Within r²SCAN, a tetragonal SiZr₃(110) slab (space group P4₂/n) is found to have a surface energy σ of 1.8 J m-2.